Computed values

We ran BEEF-vdW on Co₅Mo₃ [P4/mmm] and found that its magnetic moment per atom is 0.4 μB per atom.

When HfFeIr₂Co₂Al₂ [P4̄m2] is calculated with r2SCAN, the magnetic moment per atom is 0.8 μB per atom.

We ran PBEsol+U on Ag₂FeCuP₂O₈ [P4̄] and found that its magnetic moment per atom is 0.4 μB per atom.

We ran r2SCAN on Fe3SnGe [R-3m] (spins parallel) and found that its magnetic moment per atom is 1.4 μB per atom.

When rutile VO₂ [P4₂/mnm] (uniaxial [110] strain of +1.2%) is calculated with r2SCAN, the magnetic moment per atom is 0.3 μB per atom.

We ran r2SCAN on Ba2Fe2O7 [Fd-3m] (remark: doubtful: the cells may be in different spin or electronic states, so their differences needn't come from the stated change) and found that its magnetic moment per atom is 0.6 μB per atom.

In experiments on PtNi3 (Cu3Au type, Pm-3m), the saturation moment per atom is 0.415 μB (0 K, ordered state). When Cu3Au-type PtNi₃ (ferromagnetic order) is calculated with vdW-DF-cx, the magnetic moment per atom is 0.6 μB per atom.

We ran HISS on MnFe3B4 [C2/m] and found that its magnetic moment per atom is 1.3 μB per atom.

We ran PBEsol on NiGaO₃ [P6₃/mmc] and found that its magnetic moment per atom is 0.2 μB per atom.

We ran r2SCAN on CrPt₇ [I4/mmm] (uniaxial [001] strain of +3%) and found that its magnetic moment per atom is 0.4 μB per atom.

We ran PBEsol on FeIn2S4 [I-4] (-1% biaxial strain in the (110) plane) and found that its magnetic moment per atom is 0.6 μB per atom.

We ran LDA on Co2NiIn [P4/mmm] and found that its magnetic moment per atom is 0.7 μB per atom.